Relaxed structures from a DFT study of Cu substituting for Si at the coincidence interface of Si-terminated CoSi2(111) with N-terminated wurtzite AlN(000-1)

They can include metastable forms and reference structures, such as a clean host or a free molecule. Learned potentials proposed many of the starting structures, and made any amorphous part.

A periodic cell (Al52Co36CuN52Si71), relaxed in r2SCAN with the first 53 atoms held:
212
Lattice="11.2757 0 0 -5.6379 9.765 0 -1.1469 0.1713 22.6088" pbc="T T T"
Co 1.336 0.037 0.411
Co 5.09 0.062 0.425
Co 3.143 3.246 0.444
Co -0.554 3.274 0.433
Co -2.417 6.636 0.377
Co 5.113 6.554 0.401
Co 3.284 9.759 0.373
Co 6.971 3.286 0.582
Si -0.534 5.492 1.172
Si 3.195 5.456 1.185
Si 1.358 8.713 1.197
Si 5.07 2.213 1.343
Si 8.859 2.172 1.307
Si 6.989 5.485 1.274
Si 5.119 8.709 1.316
Si -2.42 8.757 1.317
Si 1.305 2.182 1.351
N 0.176 6.709 19.482
N 4.488 2.232 19.63
N 7.559 2.936 19.614
N -0.649 3.712 19.625
N 2.351 4.533 19.625
N 5.415 5.24 19.62
N -2.798 5.924 19.609
N 3.19 7.514 19.621
N -2.012 8.928 19.637
N 0.988 9.7 19.614
N 9.715 0.719 19.677
N 1.488 1.466 19.693
N -5.023 8.213 19.681
Al 6.229 1.706 20.177
Al 4.09 4 20.186
Al 7.144 4.7 20.184
Al -1.04 5.482 20.207
Al 1.856 6.281 20.202
Al -0.272 8.388 20.196
Al 3.259 0.918 20.273
Al -1.973 2.517 20.271
Al 1.117 3.248 20.291
Al 4.889 6.96 20.266
Al -3.301 7.631 20.295
Al 2.716 9.279 20.291
Al 0.179 0.21 20.4
Si 0.177 4.501 22.486
Si -5.459 7.832 22.547
Si 2.111 7.807 22.468
Si -1.71 7.852 22.473
Si -1.66 1.294 22.553
Si 2.057 1.276 22.568
Si 5.848 1.311 22.583
Si 3.943 4.515 22.59
Si -3.594 4.557 22.588
Co 0.189 6.721 22.59
Si 8.876 0.026 2.749
Si -2.421 6.58 2.748
Si 1.349 6.564 2.72
Si 1.34 0.035 2.79
Si 5.088 0.048 2.776
Si -0.534 3.271 2.774
Si 3.203 3.262 2.805
Si 6.97 3.28 2.849
Si 5.098 6.564 2.757
Co -0.51 5.482 3.429
Co 3.199 5.471 3.451
Co 6.969 5.492 3.52
Co 1.346 8.722 3.466
Co 1.325 2.176 3.634
Co 5.082 2.181 3.635
Co 8.874 2.168 3.566
Co -2.421 8.736 3.581
Co 5.098 8.73 3.599
Si -2.399 4.387 4.187
Si 1.339 4.377 4.298
Si 5.081 4.399 4.291
Si -0.525 7.648 4.3
Si 3.205 7.632 4.325
Si -0.546 1.11 4.437
Si 6.995 1.099 4.378
Si -4.299 7.657 4.357
Si 3.197 1.108 4.466
Si -0.498 5.496 5.723
Si 8.875 2.181 5.823
Si 3.18 5.47 5.753
Si 6.961 5.53 5.769
Si 1.369 8.734 5.787
Si 1.327 2.145 5.926
Si 5.093 2.164 5.894
Si -2.409 8.729 5.862
Si 5.07 8.772 5.901
Co -2.429 4.431 6.43
Co 1.351 4.397 6.615
Co 5.086 4.431 6.612
Co -0.475 7.646 6.57
Co 3.157 7.6 6.631
Co -4.296 7.698 6.708
Co 7.072 1.102 6.814
Co -0.601 1.123 6.924
Co 3.186 1.068 6.885
Si 7.006 3.334 7.093
Si -0.57 3.396 7.13
Si 5.059 6.594 7.137
Si -2.33 6.562 7.169
Si 3.198 3.285 7.26
Si -0.495 9.766 7.285
Si 1.285 6.497 7.538
Si 3.205 9.604 7.613
Si -4.338 9.819 7.679
Si -2.455 4.114 8.704
Si 5.179 3.737 8.778
Si 1.453 4.247 8.909
Si 3.257 7.209 8.877
Si 6.922 0.502 9.05
Cu -0.663 7.164 8.964
Si -4.573 7.686 8.961
Si -0.736 0.823 9.182
Co 7.116 2.726 9.239
Co 5.244 5.933 9.248
Co -0.547 3.126 9.311
Co -2.904 6.221 9.307
Co 3.362 2.597 9.405
Co -1.001 9.613 9.441
Co 1.657 6.211 10.119
Co 2.999 9.139 10.126
Si -0.882 5.278 10.248
Si 5.423 1.791 10.337
Si 8.931 2.127 10.333
Si 3.586 4.655 10.346
Si 6.975 4.766 10.272
Co -4.841 9.561 10.337
Si 1.2 2.364 10.417
Si -2.804 8.128 10.435
Si 4.914 7.765 10.54
Si 0.554 8.343 10.457
Si 2.946 0.765 10.58
N 6.033 1.751 12.122
N 9.17 2.374 12.116
N 3.975 4.137 12.128
N 7.055 4.748 12.099
N -1.071 5.371 12.082
N 1.074 3.049 12.15
N 1.895 6.201 12.223
N 4.954 7.124 12.226
N -3.106 7.762 12.216
N -0.089 8.454 12.196
N 2.772 9.252 12.224
N 0.231 0.182 12.32
N 3.199 0.935 12.368
Al -0.699 3.589 12.641
Al -2.813 5.945 12.646
Al 9.75 0.631 12.746
Al 7.435 2.957 12.667
Al 5.325 5.325 12.705
Al 0.212 6.67 12.748
Al 4.383 2.331 12.795
Al 2.244 4.473 12.763
Al 3.14 7.507 12.754
Al -4.916 8.264 12.816
Al -1.828 8.99 12.847
Al 1.088 9.799 12.77
Al 1.465 1.378 12.931
N 7.521 2.964 14.584
N -0.695 3.671 14.568
N 5.366 5.242 14.614
N -2.852 5.946 14.57
N 0.155 6.705 14.647
N 9.734 0.705 14.663
N 4.481 2.265 14.678
N 2.308 4.446 14.658
N 3.206 7.479 14.666
N -4.977 8.204 14.702
N -1.947 8.974 14.709
N 1.04 9.767 14.663
N 1.481 1.45 14.778
Al 6.225 1.741 15.246
Al -2.006 2.448 15.21
Al 7.107 4.721 15.196
Al -1.133 5.424 15.186
Al 1.91 6.218 15.213
Al 4.949 6.99 15.246
Al 2.783 9.24 15.24
Al 0.175 0.189 15.294
Al 3.224 0.964 15.297
Al 1.024 3.203 15.276
Al 4.056 4.007 15.258
Al -3.254 7.694 15.255
Al -0.225 8.471 15.251
N 6.235 1.722 17.143
N -1.99 2.46 17.121
N 7.119 4.713 17.108
N -1.125 5.434 17.077
N 1.923 6.227 17.102
N 4.948 6.983 17.147
N -3.283 7.697 17.149
N -0.255 8.473 17.124
N 2.774 9.243 17.141
N 0.176 0.2 17.189
N 3.215 0.953 17.184
N 1.047 3.215 17.165
N 4.077 3.989 17.152
Al 0.175 6.705 17.629
Al 4.499 2.226 17.736
Al 7.557 2.958 17.713
Al -0.686 3.705 17.728
Al 2.335 4.493 17.728
Al 5.393 5.238 17.722
Al -2.834 5.947 17.712
Al 3.205 7.491 17.717
Al -1.991 8.952 17.738
Al 1.034 9.719 17.719
Al 9.719 0.71 17.766
Al 1.473 1.456 17.779
Al -5.019 8.217 17.772

A periodic cell (Al52Co36CuN52Si71), relaxed in r2SCAN with the first 53 atoms held:
212
Lattice="11.2757 0 0 -5.6379 9.765 0 -1.1469 0.1713 22.6088" pbc="T T T"
Co 1.336 0.037 0.411
Co 5.09 0.062 0.425
Co 3.143 3.246 0.444
Co -0.554 3.274 0.433
Co -2.417 6.636 0.377
Co 5.113 6.554 0.401
Co 3.284 9.759 0.373
Co 6.971 3.286 0.582
Si -0.534 5.492 1.172
Si 3.195 5.456 1.185
Si 1.358 8.713 1.197
Si 5.07 2.213 1.343
Si 8.859 2.172 1.307
Si 6.989 5.485 1.274
Si 5.119 8.709 1.316
Si -2.42 8.757 1.317
Si 1.305 2.182 1.351
N 0.176 6.709 19.482
N 4.488 2.232 19.63
N 7.559 2.936 19.614
N -0.649 3.712 19.625
N 2.351 4.533 19.625
N 5.415 5.24 19.62
N -2.798 5.924 19.609
N 3.19 7.514 19.621
N -2.012 8.928 19.637
N 0.988 9.7 19.614
N 9.715 0.719 19.677
N 1.488 1.466 19.693
N -5.023 8.213 19.681
Al 6.229 1.706 20.177
Al 4.09 4 20.186
Al 7.144 4.7 20.184
Al -1.04 5.482 20.207
Al 1.856 6.281 20.202
Al -0.272 8.388 20.196
Al 3.259 0.918 20.273
Al -1.973 2.517 20.271
Al 1.117 3.248 20.291
Al 4.889 6.96 20.266
Al -3.301 7.631 20.295
Al 2.716 9.279 20.291
Al 0.179 0.21 20.4
Si 0.177 4.501 22.486
Si -5.459 7.832 22.547
Si 2.111 7.807 22.468
Si -1.71 7.852 22.473
Si -1.66 1.294 22.553
Si 2.057 1.276 22.568
Si 5.848 1.311 22.583
Si 3.943 4.515 22.59
Si -3.594 4.557 22.588
Co 0.189 6.721 22.59
Si -2.426 6.573 2.746
Si 1.343 6.557 2.718
Si 1.336 0.027 2.789
Si 5.085 0.046 2.777
Si 8.863 0.025 2.752
Si -0.535 3.262 2.778
Si 3.197 3.251 2.806
Si 5.092 6.557 2.754
Si 6.968 3.27 2.851
Co -0.517 5.475 3.425
Co 3.193 5.462 3.442
Co 6.964 5.482 3.519
Co 1.336 8.713 3.475
Co 1.322 2.156 3.634
Co 5.076 2.175 3.636
Co 8.873 2.164 3.575
Co -2.419 8.729 3.583
Co 5.083 8.727 3.588
Si -2.407 4.385 4.198
Si 1.333 4.364 4.287
Si 5.074 4.39 4.293
Si -0.533 7.632 4.3
Si 3.201 7.618 4.318
Si -4.311 7.652 4.331
Si -0.548 1.098 4.449
Si 6.987 1.094 4.38
Si 3.194 1.1 4.474
Si 3.174 5.446 5.74
Si -0.514 5.479 5.718
Si 8.88 2.169 5.835
Si 6.946 5.52 5.768
Si 1.349 8.706 5.796
Si 1.323 2.106 5.939
Si 5.073 2.166 5.901
Si -2.411 8.723 5.869
Si 5.05 8.764 5.894
Co -2.429 4.43 6.447
Co 1.331 4.359 6.546
Co 5.072 4.42 6.615
Co -0.485 7.599 6.618
Co 3.147 7.576 6.613
Co -4.319 7.712 6.652
Co 7.06 1.099 6.795
Co 3.182 1.043 6.911
Co -0.602 1.092 6.953
Si 7.012 3.338 7.088
Si -0.563 3.37 7.132
Si 5.062 6.587 7.143
Si -2.432 6.555 7.152
Si 3.17 3.288 7.294
Si -0.501 9.758 7.285
Si 1.304 6.414 7.527
Si 3.183 9.58 7.571
Si -4.336 9.75 7.753
Si -2.384 4.129 8.743
Si 5.235 3.727 8.769
Si 3.191 7.211 8.873
Si -4.493 7.417 8.919
Si -0.648 7.353 8.895
Si 6.94 0.541 9.016
Cu 1.595 4.316 8.995
Si -0.808 0.659 9.205
Co 7.168 2.748 9.233
Co 5.09 5.893 9.247
Co -0.54 2.947 9.277
Co 3.487 2.438 9.387
Co -2.552 6.251 9.354
Co -1.011 9.627 9.45
Co 1.351 6.529 10.07
Co 2.897 9.099 10.14
Si 7.01 4.891 10.183
Si -0.643 5.211 10.242
Si 8.963 2.113 10.345
Si 3.597 4.488 10.339
Co -4.798 9.456 10.257
Si 5.491 1.81 10.36
Si 1.305 2.567 10.423
Si 4.92 7.746 10.494
Si -2.852 8.133 10.465
Si 2.909 0.732 10.615
Si 0.555 8.523 10.553
N 7.072 4.79 12.042
N 6.048 1.775 12.135
N 9.186 2.385 12.121
N 3.98 4.122 12.131
N -1.025 5.364 12.074
N 1.105 3.078 12.179
N 1.906 6.236 12.196
N 4.956 7.14 12.204
N -3.104 7.764 12.24
N 2.764 9.268 12.242
N 0.237 0.192 12.273
N -0.101 8.51 12.255
N 3.196 0.938 12.387
Al 7.449 2.998 12.641
Al -2.782 5.945 12.624
Al 9.762 0.638 12.74
Al -0.681 3.596 12.66
Al 5.338 5.338 12.668
Al 0.229 6.694 12.735
Al 3.148 7.521 12.744
Al 4.384 2.331 12.808
Al 2.256 4.516 12.767
Al -4.921 8.276 12.804
Al 1.101 9.838 12.826
Al 1.459 1.386 12.925
Al -1.84 9.002 12.876
N 7.526 2.98 14.569
N -0.686 3.678 14.576
N 5.374 5.25 14.591
N -2.84 5.951 14.559
N 0.162 6.72 14.644
N 9.743 0.713 14.659
N 4.485 2.271 14.688
N 2.317 4.466 14.66
N 3.215 7.491 14.663
N -4.976 8.216 14.694
N -1.948 8.983 14.73
N 1.049 9.785 14.697
N 1.481 1.458 14.775
Al -2.002 2.456 15.206
Al 7.114 4.734 15.186
Al -1.123 5.435 15.183
Al 1.915 6.235 15.214
Al 4.954 6.996 15.237
Al 2.795 9.248 15.246
Al 0.18 0.196 15.297
Al 3.222 0.973 15.303
Al 6.231 1.763 15.255
Al 1.034 3.214 15.274
Al 4.065 4.021 15.253
Al -3.255 7.697 15.25
Al -0.222 8.48 15.259
N 6.239 1.733 17.149
N -1.988 2.465 17.119
N 4.081 3.997 17.149
N 7.122 4.719 17.102
N -1.121 5.44 17.076
N 1.925 6.235 17.102
N 4.952 6.986 17.142
N -3.283 7.699 17.147
N -0.253 8.478 17.131
N 2.78 9.248 17.146
N 0.179 0.205 17.191
N 3.216 0.96 17.189
N 1.052 3.221 17.164
Al 0.178 6.71 17.63
Al 4.5 2.233 17.736
Al 7.56 2.965 17.715
Al -0.682 3.71 17.725
Al 2.339 4.5 17.727
Al 5.397 5.243 17.72
Al -2.832 5.951 17.711
Al 3.21 7.495 17.717
Al -1.991 8.956 17.736
Al 1.037 9.725 17.718
Al 9.722 0.715 17.767
Al 1.475 1.462 17.781
Al -5.017 8.22 17.771

A periodic cell (Al52Co36CuN52Si71), relaxed in r2SCAN with the first 53 atoms held:
212
Lattice="11.2757 0 0 -5.6379 9.765 0 -1.1469 0.1713 22.6088" pbc="T T T"
Co 1.336 0.037 0.411
Co 5.09 0.062 0.425
Co 3.143 3.246 0.444
Co -0.554 3.274 0.433
Co -2.417 6.636 0.377
Co 5.113 6.554 0.401
Co 3.284 9.759 0.373
Co 6.971 3.286 0.582
Si -0.534 5.492 1.172
Si 3.195 5.456 1.185
Si 1.358 8.713 1.197
Si 5.07 2.213 1.343
Si 8.859 2.172 1.307
Si 6.989 5.485 1.274
Si 5.119 8.709 1.316
Si -2.42 8.757 1.317
Si 1.305 2.182 1.351
N 0.176 6.709 19.482
N 4.488 2.232 19.63
N 7.559 2.936 19.614
N -0.649 3.712 19.625
N 2.351 4.533 19.625
N 5.415 5.24 19.62
N -2.798 5.924 19.609
N 3.19 7.514 19.621
N -2.012 8.928 19.637
N 0.988 9.7 19.614
N 9.715 0.719 19.677
N 1.488 1.466 19.693
N -5.023 8.213 19.681
Al 6.229 1.706 20.177
Al 4.09 4 20.186
Al 7.144 4.7 20.184
Al -1.04 5.482 20.207
Al 1.856 6.281 20.202
Al -0.272 8.388 20.196
Al 3.259 0.918 20.273
Al -1.973 2.517 20.271
Al 1.117 3.248 20.291
Al 4.889 6.96 20.266
Al -3.301 7.631 20.295
Al 2.716 9.279 20.291
Al 0.179 0.21 20.4
Si 0.177 4.501 22.486
Si -5.459 7.832 22.547
Si 2.111 7.807 22.468
Si -1.71 7.852 22.473
Si -1.66 1.294 22.553
Si 2.057 1.276 22.568
Si 5.848 1.311 22.583
Si 3.943 4.515 22.59
Si -3.594 4.557 22.588
Co 0.189 6.721 22.59
Si 1.346 6.571 2.714
Si 1.338 0.045 2.794
Si 8.861 0.038 2.751
Si 5.086 0.06 2.777
Si -0.527 3.285 2.776
Si 3.202 3.278 2.797
Si 6.968 3.284 2.85
Si -2.423 6.585 2.75
Si 5.096 6.575 2.757
Co -0.51 5.496 3.446
Co 3.199 5.488 3.451
Co 6.966 5.495 3.521
Co 1.332 8.722 3.467
Co 1.335 2.188 3.631
Co 5.072 2.195 3.622
Co 8.881 2.186 3.559
Co -2.419 8.742 3.583
Co 5.081 8.747 3.59
Si -2.402 4.397 4.194
Si 1.345 4.388 4.305
Si 5.077 4.402 4.298
Si -4.312 7.668 4.326
Si -0.534 7.663 4.32
Si 3.196 7.651 4.33
Si -0.54 1.129 4.428
Si 6.992 1.113 4.359
Si 3.204 1.117 4.468
Si -0.489 5.526 5.744
Si 3.193 5.503 5.744
Si 8.889 2.209 5.817
Si 6.938 5.54 5.772
Si 1.341 8.743 5.796
Si 1.351 2.165 5.921
Si 5.093 2.186 5.879
Si -2.408 8.754 5.87
Si 5.032 8.816 5.899
Co -2.418 4.474 6.439
Co 1.383 4.43 6.621
Co 5.069 4.441 6.628
Co 3.149 7.644 6.636
Co -4.343 7.744 6.638
Co 7.063 1.138 6.69
Co -0.508 7.656 6.664
Co 3.194 1.064 6.912
Co -0.566 1.174 6.889
Si 7.021 3.341 7.09
Si -0.553 3.426 7.117
Si -2.455 6.59 7.145
Si 5.045 6.613 7.15
Si 5.208 0.085 7.34
Si 3.206 3.281 7.273
Si 1.319 6.527 7.513
Si 3.189 9.691 7.636
Si -4.333 9.777 7.685
Si -2.409 4.117 8.735
Si 5.209 3.674 8.773
Si 1.441 4.256 8.9
Si -0.684 7.266 8.902
Si 3.209 7.33 8.903
Si -4.532 7.409 8.886
Cu 7 0.366 9.108
Si -0.654 0.84 9.121
Co 7.154 2.778 9.227
Co 5.072 5.848 9.235
Co -0.516 3.091 9.289
Co -2.627 6.24 9.347
Co 3.41 2.457 9.379
Co -1.128 9.511 9.426
Co 1.38 6.301 10.025
Co 3.409 9.281 10.143
Si 6.982 4.848 10.197
Si 5.546 1.667 10.302
Si 8.939 2.059 10.334
Si 3.593 4.483 10.344
Si -0.771 5.214 10.282
Si 1.213 2.367 10.421
Co -4.923 9.443 10.358
Si -2.949 8.107 10.482
Si 0.554 8.449 10.494
Si 2.88 0.7 10.594
Si 4.96 7.619 10.551
N 6.045 1.716 12.115
N 9.185 2.364 12.122
N 3.963 4.083 12.121
N 7.055 4.751 12.056
N -1.051 5.348 12.101
N 1.08 3.03 12.152
N 1.903 6.191 12.179
N -0.091 8.454 12.213
N 2.798 9.232 12.22
N 0.234 0.155 12.342
N 4.958 7.069 12.255
N -3.128 7.734 12.255
N 3.184 0.901 12.365
Al 7.442 2.954 12.628
Al -2.808 5.916 12.643
Al -0.697 3.566 12.658
Al 5.328 5.279 12.698
Al 0.228 6.66 12.736
Al 3.148 7.486 12.746
Al 9.757 0.62 12.754
Al 4.387 2.284 12.773
Al 2.239 4.466 12.762
Al -4.933 8.235 12.841
Al 1.116 9.79 12.785
Al 1.463 1.358 12.943
Al -1.835 8.966 12.853
N 7.521 2.954 14.564
N -0.689 3.656 14.578
N 5.366 5.213 14.609
N -2.849 5.927 14.571
N 0.162 6.695 14.641
N 9.737 0.695 14.673
N 4.482 2.242 14.665
N 2.308 4.437 14.654
N 3.206 7.462 14.664
N -4.982 8.187 14.722
N -1.946 8.957 14.714
N 1.05 9.753 14.669
N 1.483 1.437 14.787
Al 6.229 1.732 15.237
Al -2.009 2.437 15.208
Al 7.109 4.704 15.193
Al -1.128 5.414 15.183
Al 1.911 6.207 15.216
Al 4.946 6.966 15.244
Al 2.791 9.225 15.241
Al 0.175 0.176 15.302
Al 3.226 0.948 15.298
Al 1.027 3.191 15.28
Al 4.057 3.984 15.251
Al -3.254 7.676 15.257
Al -0.221 8.459 15.251
N 6.237 1.716 17.138
N -1.991 2.454 17.121
N 4.077 3.978 17.148
N 7.12 4.704 17.107
N -1.123 5.428 17.076
N 1.923 6.219 17.103
N 4.947 6.971 17.148
N -0.253 8.465 17.125
N 2.776 9.234 17.143
N 0.177 0.193 17.195
N 3.217 0.945 17.186
N 1.049 3.208 17.168
N -3.282 7.688 17.152
Al 0.176 6.699 17.63
Al 4.501 2.218 17.735
Al 7.557 2.951 17.713
Al -0.685 3.699 17.727
Al 2.337 4.486 17.729
Al 5.393 5.228 17.72
Al -2.833 5.939 17.711
Al 3.206 7.483 17.718
Al -1.99 8.944 17.737
Al 1.036 9.713 17.717
Al 9.719 0.704 17.766
Al 1.475 1.449 17.78
Al -5.019 8.208 17.77

A periodic cell (Al52Co36CuN52Si71), relaxed in r2SCAN with the first 53 atoms held:
212
Lattice="11.2757 0 0 -5.6379 9.765 0 -1.1469 0.1713 22.6088" pbc="T T T"
Co 1.336 0.037 0.411
Co 5.09 0.062 0.425
Co 3.143 3.246 0.444
Co -0.554 3.274 0.433
Co -2.417 6.636 0.377
Co 5.113 6.554 0.401
Co 3.284 9.759 0.373
Co 6.971 3.286 0.582
Si -0.534 5.492 1.172
Si 3.195 5.456 1.185
Si 1.358 8.713 1.197
Si 5.07 2.213 1.343
Si 8.859 2.172 1.307
Si 6.989 5.485 1.274
Si 5.119 8.709 1.316
Si -2.42 8.757 1.317
Si 1.305 2.182 1.351
N 0.176 6.709 19.482
N 4.488 2.232 19.63
N 7.559 2.936 19.614
N -0.649 3.712 19.625
N 2.351 4.533 19.625
N 5.415 5.24 19.62
N -2.798 5.924 19.609
N 3.19 7.514 19.621
N -2.012 8.928 19.637
N 0.988 9.7 19.614
N 9.715 0.719 19.677
N 1.488 1.466 19.693
N -5.023 8.213 19.681
Al 6.229 1.706 20.177
Al 4.09 4 20.186
Al 7.144 4.7 20.184
Al -1.04 5.482 20.207
Al 1.856 6.281 20.202
Al -0.272 8.388 20.196
Al 3.259 0.918 20.273
Al -1.973 2.517 20.271
Al 1.117 3.248 20.291
Al 4.889 6.96 20.266
Al -3.301 7.631 20.295
Al 2.716 9.279 20.291
Al 0.179 0.21 20.4
Si 0.177 4.501 22.486
Si -5.459 7.832 22.547
Si 2.111 7.807 22.468
Si -1.71 7.852 22.473
Si -1.66 1.294 22.553
Si 2.057 1.276 22.568
Si 5.848 1.311 22.583
Si 3.943 4.515 22.59
Si -3.594 4.557 22.588
Co 0.189 6.721 22.59
Si -2.433 6.585 2.744
Si 1.341 6.569 2.718
Si 1.33 0.037 2.791
Si 8.856 0.032 2.751
Si 5.079 0.055 2.778
Si -0.542 3.283 2.772
Si 3.19 3.264 2.804
Si 6.964 3.282 2.846
Si 5.09 6.571 2.755
Co -0.523 5.502 3.439
Co 3.194 5.478 3.446
Co 6.959 5.495 3.52
Co 1.325 8.721 3.486
Co 1.306 2.175 3.628
Co 5.073 2.19 3.625
Co 8.868 2.176 3.564
Co -2.424 8.735 3.584
Co 5.076 8.741 3.594
Si -2.412 4.393 4.18
Si 1.327 4.384 4.274
Si 5.072 4.404 4.29
Si 3.196 7.638 4.324
Si -4.322 7.666 4.332
Si -0.544 7.657 4.33
Si -0.564 1.113 4.444
Si 6.986 1.11 4.375
Si 3.184 1.116 4.45
Si -0.522 5.524 5.735
Si 3.178 5.479 5.738
Si 8.863 2.198 5.823
Si 6.931 5.543 5.77
Si 1.339 8.732 5.808
Si 1.291 2.131 5.926
Si 5.08 2.2 5.87
Si -2.429 8.734 5.866
Si 5.027 8.799 5.91
Co -2.431 4.458 6.417
Co 1.324 4.41 6.56
Co 5.068 4.429 6.628
Co 3.14 7.612 6.622
Co -4.342 7.743 6.653
Co -0.521 7.651 6.707
Co 3.157 1.07 6.849
Co 7.057 1.13 6.788
Co -0.635 1.126 6.969
Si -0.575 3.395 7.12
Si 7.004 3.368 7.088
Si 5.141 0.087 7.222
Si 3.173 3.307 7.184
Si -2.467 6.563 7.167
Si 5.049 6.601 7.153
Si 1.324 6.469 7.463
Si 3.138 9.607 7.646
Si -4.349 9.794 7.763
Si -2.433 4.148 8.71
Si 5.135 3.663 8.826
Si 1.4 4.205 8.87
Si -0.574 7.153 8.942
Si 3.198 7.233 8.883
Si -4.5 7.412 8.911
Si 6.828 0.594 9.069
Si -0.799 0.728 9.233
Co 7.148 2.808 9.204
Co 5.072 5.89 9.247
Co 3.123 2.602 9.273
Co -0.569 3.041 9.287
Co -1.056 9.324 9.273
Co -2.577 6.258 9.375
Co 1.439 6.273 10.044
Co 2.892 9.126 10.144
Si 6.982 4.881 10.206
Co -4.754 9.529 10.243
Cu 5.279 1.778 10.339
Si 3.537 4.553 10.341
Si -0.751 5.15 10.298
Si 8.912 2.13 10.359
Si 1.148 2.294 10.431
Si 4.942 7.785 10.49
Si -2.916 8.133 10.497
Si 0.594 8.462 10.51
Si 3.079 0.76 10.557
N 9.191 2.371 12.132
N 1.078 3.016 12.149
N 3.973 4.102 12.1
N 7.075 4.774 12.054
N -1.031 5.338 12.105
N 1.912 6.179 12.183
N 4.97 7.132 12.185
N -0.071 8.469 12.207
N 2.789 9.231 12.228
N 0.258 0.175 12.288
N 6.141 1.738 12.275
N -3.104 7.752 12.263
N 3.238 0.921 12.36
Al -2.791 5.93 12.645
Al 9.771 0.62 12.74
Al 7.452 2.965 12.687
Al -0.682 3.558 12.68
Al 5.336 5.315 12.658
Al 0.24 6.667 12.738
Al 3.159 7.486 12.737
Al 4.47 2.293 12.777
Al 2.252 4.448 12.76
Al -4.912 8.259 12.818
Al 1.121 9.828 12.814
Al 1.503 1.353 12.928
Al -1.808 8.985 12.861
N 7.556 2.982 14.613
N -0.674 3.658 14.59
N 5.378 5.233 14.584
N -2.833 5.94 14.572
N 0.171 6.7 14.64
N 9.75 0.695 14.661
N 4.486 2.259 14.687
N 2.318 4.44 14.652
N 3.221 7.463 14.653
N -4.972 8.199 14.702
N -1.93 8.969 14.719
N 1.068 9.743 14.703
N 1.498 1.436 14.775
Al 6.242 1.741 15.221
Al -1.992 2.44 15.222
Al 4.071 3.998 15.246
Al 7.12 4.723 15.199
Al -1.117 5.418 15.186
Al 1.922 6.21 15.211
Al 4.96 6.975 15.236
Al -3.242 7.69 15.249
Al 2.803 9.224 15.246
Al 0.188 0.182 15.297
Al 3.242 0.961 15.301
Al 1.043 3.19 15.279
Al -0.207 8.463 15.261
N 6.244 1.721 17.138
N -1.979 2.453 17.132
N 4.085 3.99 17.148
N 7.124 4.716 17.113
N -1.116 5.43 17.079
N 1.93 6.223 17.101
N 4.955 6.977 17.143
N -3.277 7.694 17.148
N -0.249 8.465 17.133
N 2.789 9.235 17.148
N 0.185 0.197 17.192
N 3.223 0.949 17.19
N 1.058 3.209 17.168
Al 0.182 6.701 17.63
Al 4.51 2.224 17.729
Al 7.562 2.955 17.707
Al -0.677 3.701 17.727
Al 2.345 4.49 17.726
Al 5.399 5.235 17.721
Al -2.828 5.946 17.71
Al 3.213 7.485 17.717
Al -1.985 8.948 17.736
Al 1.042 9.719 17.711
Al 9.728 0.705 17.768
Al 1.483 1.452 17.78
Al -5.012 8.212 17.767
